First-principles data

Q: What does r²SCAN give for In3MnNi2 (P4/mmm) (under 4.5 GPa pressure)?
A: The volume is 15.5 Å³/atom.

In the lab, ZnSnO3 (phase not stated) shows a band gap of 3.5 eV (1e+20 carriers per cm³).
Q: What does LDA give for ZnSnO3 (Amm2)?
A: The calculated band gap is 0.30 eV.

Q: What does r²SCAN give for GaMg4Pt2Sn (P-6m2) (+1% uniaxial deformation along [1-100], cell otherwise fixed)?
A: The density of states within about 0.2 eV of the Fermi level is 0.170 states/eV per atom, the energy relative to the unstrained cell is 1.085 meV/atom and the uniaxial stress, positive in tension is 1.795 GPa.

Q: What does r²SCAN give for KO3Ru (P21/c) (biaxial ε∥ = -0.5%, (001) plane)?
A: The largest spin moment on one atom is 0.494 μB, the energy relative to the unstrained cell is 0.159 meV/atom and the mean in-plane stress, positive in tension is -0.249 GPa.

Task: estimate the r²SCAN result for Mn2Ni5Co (P3m1).
Answer: volume 11.5 Å³/atom

Q: What does r²SCAN give for CoNi3Al2 (Pmmm) (spins parallel)?
A: The magnetic moment is 0.39 μB/atom.

Q: What does GGA-PBEsol give for ZnSnCl6 (R-3) (+3% biaxial strain in the (0001) plane, other dimensions held)?
A: The calculated band gap is 1.77 eV.

Task: estimate the WC result for CuAl2-type iron distannide.
Answer: magnetic moment 0.46 μB/atom